{"compound": "tetragonal intermetallic Hf3Al2(100) surface", "space_group": "P42/mnm, No. 136", "system": "slab thickness = 3.7 Å", "method": "PBEsol", "calculated band gap Eg [eV]": 0.00}
{"compound": "Mg2HgZnS4", "space_group": "I-42m", "method": "HSEsol", "calculated band gap Eg [eV]": 2.78}
{"compound": "orthorhombic potassium samarium fluoride (KSmF4)", "space_group": "Pnma, No. 62", "method": "HSEsol", "calculated band gap Eg [eV]": 5.40}
{"compound": "monoclinic manganese platinum selenide (MnPtSe4)", "space_group": "C2/m, No. 12", "method": "PBEsol+SOC", "remark": "not the ground state", "calculated band gap Eg [eV]": 0.00}
{"compound": "Sc2Au4ZnGa", "space_group": "R-3m", "system": "(10-10) surface, 5.3 Å film", "method": "HSE06", "calculated band gap Eg [eV]": 0.00}
{"compound": "trigonal lanthanum copper indium oxide (LaCu2InO4)", "space_group": "P-3m1, No. 164", "system": "(11-20) facet, slab thickness = 3.6 Å", "method": "HSE06", "calculated band gap Eg [eV]": 2.50}
{"compound": "intermetallic SrAg5In", "system": "slab cut parallel to the (100) plane, ~7 Å thick, outermost Ag replaced by Li", "method": "HSE06", "calculated band gap Eg [eV]": 0.00}
{"compound": "triclinic CrCoTe2Br2", "space_group": "P-1, No. 2", "method": "optB88-vdW", "remark": "doubtful: the gap is so narrow that the bands may be crossed or inverted", "calculated band gap Eg [eV]": 0.11}
{"compound": "rhombohedral rubidium potassium copper arsenide (Rb2KCu3As2)", "space_group": "R-3m, No. 166", "method": "HSE12", "calculated band gap Eg [eV]": 2.33}
{"compound": "tetragonal cobalt niobium germanide (CoNbGe2)", "space_group": "P4/nmm, No. 129", "system": "(100) facet, slab thickness = 12.9 Å", "method": "HSE06", "calculated band gap Eg [eV]": 0.00}
{"compound": "vanadium boride (VB2)", "system": "slab cut parallel to the (10-11) plane, ~8 Å thick, outermost V replaced by Ta", "method": "HSE06", "calculated band gap Eg [eV]": 0.00}
{"compound": "monoclinic VPt2SSe5", "space_group": "Cm, No. 8", "system": "freestanding sheet, 2 monolayers", "method": "HSE06+D3(BJ)", "calculated band gap Eg [eV]": 0.84}
{"compound": "monoclinic Si2CGe(010) surface", "space_group": "Cm, No. 8", "system": "slab thickness = 8.3 Å", "method": "HSE06", "calculated band gap Eg [eV]": 0.89}
{"compound": "tetragonal intermetallic RuAl3(100) surface", "space_group": "P42/mnm, No. 136", "system": "slab thickness = 9.7 Å", "method": "TPSS", "calculated band gap Eg [eV]": 0.00}
{"compound": "RaMg2S3", "space_group": "Immm", "method": "HLE16", "calculated band gap Eg [eV]": 3.77}
{"compound": "MgRuO4", "space_group": "P2/c", "system": "(001) surface, 7.6 Å film", "method": "BEEF-vdW", "calculated band gap Eg [eV]": 0.00}